DFT results

Formula & Symmetry & Case & Theory & Remark & Energy of substitution [eV] \\
\hline
W$_3$MoS$_5$Te$_3$ & P3m1, trigonal & Sb dopant on a W site (SbW) (site 1 of 3), 1 in 9 & optB88-vdW & doubtful: it includes the strain energy of another functional's geometry & 4.1 \\
β-SeO$_2$ & Pmc2$_1$, orthorhombic & Fe dopant on a Se site (FeSe) (site 2 of 2), 1 in 8 & rVV10 & - & -0.3 \\
Pb$_4$S$_3$Se & Cmmm, orthorhombic & As dopant on a S site (AsS) (site 3 of 3), 1 in 12 & BEEF-vdW & - & 1.9 \\
Sn8Ge7Si & P1 & Al substituting for Ge (site 6 of 7), 1 in 14 & r2SCAN & - & -0.3 \\
chalcopyrite ZnSnSb$_2$ & - & Si dopant on a Sn site (SiSn), 1 in 8 & r2SCAN+D3(BJ) & - & 0.5 \\
alpha-P$_3$N$_5$ & C2/c, monoclinic & Se dopant on a N site (SeN) (site 3 of 3), 1 in 30 & r2SCAN & doubtful: two programs disagree under PBEsol & 4.8 \\
MgSnF$_6$ & R$\bar{3}$, rhombohedral & Sb dopant on a Sn site (SbSn), 1 in 4 & PBEsol & - & 2.0 \\
In$_6$PAs$_2$Sb$_3$ & P3m1, trigonal & S dopant on a P site (SP), 1 in 4 & PBEsol & - & -0.4 \\
tetragonal MoGe$_2$ & - & Mn dopant on a Ge site (MnGe), 1 in 18 & r2SCAN+rVV10 & - & 0.5 \\
zinc-blende InAs & F-43m & P substituting for In, 1 in 16 & HSE06 & doubtful: it includes the strain energy of another functional's geometry & 2.8 \\
Ba$_3$BiO & R$\bar{3}$m, rhombohedral & Sb dopant on a Bi site (SbBi), 1 in 7 & optB88-vdW & doubtful: it includes the strain energy of another functional's geometry & -0.2 \\
ZrTi$_2$Pt$_9$ & P4/mmm, tetragonal & Ta dopant on a Ti site (TaTi), 1 in 4 & SCAN+rVV10 & doubtful: it includes the strain energy of another functional's geometry & 1.4 \\
Pd20Te7 & R-3 & Pt substituting for Pd (site 3 of 4), 1 in 20 & r2SCAN+rVV10 & doubtful: it includes the strain energy of another functional's geometry & 0.5 \\
Ta$_4$V$_3$Rh & P4/mmm, tetragonal & Ti dopant on a vanadium site ($\mathrm{Ti_{V}}$) (site 3 of 3), 1 in 12 & SevenNet-0 (machine-learned potential) & - & 0.2 \\
ScPd$_2$Cu & P4/mmm, tetragonal & Cd dopant on a Pd site (CdPd), 1 in 16 & r2SCAN+D3(BJ)-ATM & - & 2.4 \\
Sc$_4$RuPd$_3$ & P4/mmm, tetragonal & Ni dopant on a Ru site (NiRu), 1 in 4 & PBEsol & - & 0.4 \\